Computed values

| crystal | space group | case | functional | remark | result |
|---|---|---|---|---|---|
| polar orthorhombic ZrO2 | - | Cu_i | DD-RSH-CAM | - | nearest-neighbour Cu–O distance, charge state +3 1.78 Å; nearest-neighbour Cu–O distance, charge state +2 1.87 Å; nearest-neighbour Cu–O distance, charge state +1 1.91 Å; nearest-neighbour Cu–O distance, charge state -1 2.02 Å |
| B-Ta2O5 | - | Cu_Ta | DD-RSH-CAM | - | nearest-neighbour Cu–O distance, charge state +1 1.88 Å; Cu displacement from the ideal lattice site, charge state +1 0.51 Å; nearest-neighbour Cu–O distance, charge state 0 1.89 Å; Cu displacement from the ideal lattice site, charge state 0 0.45 Å; nearest-neighbour Cu–O distance, charge state -3 1.92 Å; Cu displacement from the ideal lattice site, charge state -3 0.10 Å |
| wurtzite BeO | P63mc | Cu_i | r²SCAN | - | nearest-neighbour Cu–O distance, charge state +3 1.87 Å; nearest-neighbour Cu–O distance, charge state +2 1.87 Å; nearest-neighbour Cu–O distance, charge state +1 1.79 Å; nearest-neighbour Cu–O distance, charge state -1 1.84 Å |
| anatase TiO2 | - | Cu_i | DD-RSH-CAM | - | nearest-neighbour Cu–O distance, charge state +3 1.78 Å; nearest-neighbour Cu–O distance, charge state +2 1.89 Å; nearest-neighbour Cu–O distance, charge state +1 2.00 Å |
| normal spinel MgAl2O4 | - | Cu_Mg | r²SCAN | - | nearest-neighbour Cu–O distance, charge state +2 1.87 Å; Cu displacement from the ideal lattice site, charge state +2 0.01 Å; nearest-neighbour Cu–O distance, charge state +1 1.89 Å; Cu displacement from the ideal lattice site, charge state +1 0.05 Å; nearest-neighbour Cu–O distance, charge state 0 1.93 Å; Cu displacement from the ideal lattice site, charge state 0 0.01 Å |
| rhombohedral YOF | R-3m | Cu_Y | r²SCAN | this charge state isn't settled | nearest-neighbour Cu–O distance, charge state -2 1.92 Å; Cu displacement from the ideal lattice site, charge state -2 0.94 Å; nearest-neighbour Cu–O distance, charge state -4 1.90 Å; Cu displacement from the ideal lattice site, charge state -4 0.96 Å |
| cubic Sc2O3 | - | Cu_i | r²SCAN | the guest may have taken a host atom's site | nearest-neighbour Cu–O distance, charge state -1 1.96 Å |
| bixbyite In2O3 | Ia-3 | Cu_In, lattice site of multiplicity 8 and Wyckoff letter a, bonded to 6 O, bond lengths averaging 2.18 Å | DD-RSH-CAM | this charge state isn't settled | nearest-neighbour Cu–O distance, charge state +2 1.96 Å; Cu displacement from the ideal lattice site, charge state +2 0.00 Å; nearest-neighbour Cu–O distance, charge state +1 1.95 Å; Cu displacement from the ideal lattice site, charge state +1 0.11 Å; nearest-neighbour Cu–O distance, charge state 0 2.04 Å; Cu displacement from the ideal lattice site, charge state 0 0.00 Å |
| LiNbO3-type LiTaO3 | - | Cu_Li | r²SCAN | - | nearest-neighbour Cu–O distance, charge state +1 1.98 Å; Cu displacement from the ideal lattice site, charge state +1 0.12 Å; nearest-neighbour Cu–O distance, charge state 0 1.97 Å; Cu displacement from the ideal lattice site, charge state 0 0.57 Å |
| ferroelectric LiNbO3 | - | Cu_Li | DD-RSH-CAM | - | nearest-neighbour Cu–O distance, charge state +1 2.01 Å; Cu displacement from the ideal lattice site, charge state +1 0.10 Å; nearest-neighbour Cu–O distance, charge state 0 2.04 Å; Cu displacement from the ideal lattice site, charge state 0 0.58 Å; nearest-neighbour Cu–O distance, charge state -1 2.04 Å; Cu displacement from the ideal lattice site, charge state -1 0.61 Å |